Simulation summary

Compound  Symmetry  System  Method  Remark  Defect formation energy [eV]
Ti10PdSb5  C2  neutral antisite titanium on the antimony sublattice (next to 2 Pd and 8 Ti), 32-atom cell, from the pure elements  SevenNet-0 (machine-learned potential)  -  1.3
RaAlO6I  P312  neutral iodine self-interstitial, 27-atom cell, from the pure elements  DFT (r2SCAN)  doubtful: the cell's symmetry or starting geometry may have kept it from a lower structure  4.0
ordered Ta0.5Nb0.5W0.5Mo0.5  F-43m  neutral vacancy on the molybdenum sublattice, 32-atom cell, from the pure elements  OFR2  doubtful: it includes the strain energy of another functional's geometry  3.3
ordered Cd0.75Zn0.25S0.5Te0.5  P3m1  neutral vacancy on the cadmium sublattice (site 3 of 3), 32-atom cell, from the pure elements  BEEF-vdW  doubtful  2.5